| Formula | Case | Theory | d_min(Mg–O), q = +1 [angstrom] | d_min(Mg–O), q = 0 [angstrom] |
|---|---|---|---|---|
| polar orthorhombic zirconium dioxide | Mg interstitial defect | r²SCAN | 1.90 | 1.89 |